Computed values

Q: What does G0W0@ωB97X-D3(BJ)//ωB97X-D3(BJ) give for gaseous MoCl4(OMe) (name: tetrachloro(methoxo)molybdenum) (remark: not checked against measurements)?
A: The BE of occupied level 19 (levels counted from the highest, degeneracies grouped) is 25.0 eV and the BE of occupied level 20 (levels counted from the highest, degeneracies grouped) is 32.4 eV.

Task: estimate the G0W0@ωB97X-D3(BJ)//ωB97X-D3(BJ) result for gaseous Ru(CO)4(py) (name: tetracarbonyl(pyridine)ruthenium) (remark: not checked against measurements).
Answer: BE of occupied level 19 (levels counted from the highest, degeneracies grouped) 18.5 eV, BE of occupied level 20 (levels counted from the highest, degeneracies grouped) 18.8 eV, BE of occupied level 21 (levels counted from the highest, degeneracies grouped) 21.5 eV, BE of occupied level 22 (levels counted from the highest, degeneracies grouped) 25.2 eV, BE of occupied level 23 (levels counted from the highest, degeneracies grouped) 26.2 eV and BE of occupied level 24 (levels counted from the highest, degeneracies grouped) 30.2 eV

Task: estimate the G0W0@ωB97X-D3(BJ)//ωB97X-D3(BJ) result for gaseous Sn(hmds) (name: (bis(trimethylsilyl)amido)tin) (remark: not checked against measurements).
Answer: BE of occupied level 19 (levels counted from the highest, degeneracies grouped) 24.6 eV

Task: estimate the G0W0@ωB97X-D3(BJ)//ωB97X-D3(BJ) result for gaseous MoCl2(OMe) (name: dichloro(methoxo)molybdenum) (remark: not checked against measurements).
Answer: BE of occupied level 19 (levels counted from the highest, degeneracies grouped) 22.9 eV, BE of occupied level 20 (levels counted from the highest, degeneracies grouped) 24.4 eV and BE of occupied level 21 (levels counted from the highest, degeneracies grouped) 31.2 eV

Task: estimate the G0W0@ωB97X-D3(BJ)//ωB97X-D3(BJ) result for gaseous FeCpEt(CO)2 (name: dicarbonyl(cyclopentadienyl)(ethyl)iron) (remark: not checked against measurements).
Answer: BE of occupied level 19 (levels counted from the highest, degeneracies grouped) 18.5 eV, BE of occupied level 20 (levels counted from the highest, degeneracies grouped) 18.7 eV, BE of occupied level 21 (levels counted from the highest, degeneracies grouped) 19.5 eV, BE of occupied level 22 (levels counted from the highest, degeneracies grouped) 23.1 eV, BE of occupied level 23 (levels counted from the highest, degeneracies grouped) 27.6 eV and BE of occupied level 24 (levels counted from the highest, degeneracies grouped) 34.3 eV